{"formula": "amorphous hydrogenated silicon nitride (SiN:H) with 20 atomic percent hydrogen (simulation cell Si44N62H26)", "case": "reaction Si-N + H2 → Si-H + H-N of one molecule with one Si-N bond, attack at the Si of one SiN4 unit, 1.8 Å bond taken as typical, leaving N shared by 3 Si at 113° and 140° to this bond", "xc": "PBE0-D3(BJ) on r²SCAN+rVV10 geometries", "remark": "the glass is a bond-switching model", "calculated gap of the cell at Γ (before the molecule comes) [eV]": 6.19, "calculated gap of the cell at Γ (with the molecule beside it, before it reacts) [eV]": 6.20, "calculated gap of the cell at Γ (at the transition state) [eV]": 5.73, "calculated gap of the cell at Γ (in the product) [eV]": 6.07}
{"formula": "organosilicate glass (SiCOH) with one methyl group to each Si (modelled as Si22C22O33H66)", "case": "reaction Si-CH3 + H2O → Si-OH + CH4 of one molecule with one Si-CH3 bond, at one 1.84 Å bond picked as typical, with the attacked Si bonded to 3 O and 1 C, and the leaving C to 3 H and 1 Si at angles of 109°, 112° and 112° to the bond", "xc": "PBE0-D3(BJ) on r²SCAN+rVV10 geometries", "remark": "the glass is a bond-switching model", "calculated gap of the cell at Γ (before the molecule comes) [eV]": 7.60, "calculated gap of the cell at Γ (with the molecule beside it, before it reacts) [eV]": 7.62, "calculated gap of the cell at Γ (at the transition state) [eV]": 7.28, "calculated gap of the cell at Γ (in the product) [eV]": 7.65}
{"formula": "amorphous phase of Hf2Si2O5N2", "case": "reaction Si-O + HF → Si-F + H-O of one molecule with one Si-O bond, scission of one 1.62 Å bond chosen for its low-lying transition state, with 3 O and 1 N around the attacked silicon and 2 Si subtending 132° at the leaving oxygen", "xc": "r²SCAN+rVV10", "remark": "a learned potential made the glass; the molecule splits at another bond first; the attacked bond doesn't fully break", "calculated gap of the cell at Γ (in the product) [eV]": 3.42}
{"formula": "a-SiC:H with 42 at.% H (modeled as Si40C44H60)", "case": "reaction Si-C + HF → Si-F + H-C of one molecule with one Si-C bond, single typical site, bond length 1.89 Å, first shell of target Si: 4 C, of leaving C: 2 H and 2 Si, angles to the bond at C: 105°, 107°, 115°", "xc": "PBE0-D3(BJ) on r²SCAN+rVV10 geometries", "remark": "the glass is a bond-switching model", "calculated gap of the cell at Γ (before the molecule comes) [eV]": 4.32, "calculated gap of the cell at Γ (with the molecule beside it, before it reacts) [eV]": 4.34, "calculated gap of the cell at Γ (in the product) [eV]": 4.24}
{"formula": "amorphous Y2O3", "case": "reaction Y-O + H2O → Y-OH + H-O of one molecule with one Y-O bond, at one 2.49 Å bond picked as typical, with the attacked Y bonded to 5 O, and the leaving O to 4 Y at angles of 102°, 114° and 115° to the bond", "xc": "PBE0-D3(BJ) on r²SCAN+rVV10 geometries", "remark": "a learned potential made the glass; the molecule falls apart with no barrier; the attacked bond doesn't fully break", "calculated gap of the cell at Γ (in the product) [eV]": 5.74}
{"formula": "amorphous phase of HfAl2O5", "case": "reaction Al-O + HF → Al-F + H-O of one molecule with one Al-O bond, for cleavage of one 1.88 Å bond chosen for its low final-state energy, with attack on Al bound to 6 O and the leaving O bridging 3 Al at 89° and 120° to the cleaved bond", "xc": "PBE0-D3(BJ) on r²SCAN+rVV10 geometries", "remark": "a learned potential made the glass", "calculated gap of the cell at Γ (before the molecule comes) [eV]": 6.58}
{"formula": "CH2-bridged OSG (SiCOH) with CH2 at 25% of the bridging sites (modeled as Si32C16O48H32)", "case": "reaction Si-O + HF → Si-F + H-O of one molecule with one Si-O bond, scission of one 1.62 Å bond chosen for its low-lying transition state, with 3 O and 1 C around the attacked silicon and 2 Si subtending 127° at the leaving oxygen", "xc": "r²SCAN+rVV10", "remark": "the glass is a bond-switching model; the attacked bond doesn't fully break", "calculated gap of the cell at Γ (at the transition state) [eV]": 5.46, "calculated gap of the cell at Γ (in the product) [eV]": 5.37}
{"formula": "sp²-bonded amorphous phase of BN", "case": "reaction B-N + HF → B-F + H-N of one molecule with one B-N bond, for one 1.46 Å B–N bond chosen for its low-energy transition state, attacked B coordinated by 3 N, leaving N by 3 B, B–N–B angles 95° and 139° to that bond", "xc": "PBE0-D3(BJ) on r²SCAN+rVV10 geometries", "remark": "the glass is a bond-switching model; the highest of 2 saddles", "calculated gap of the cell at Γ (at the transition state) [eV]": 4.31}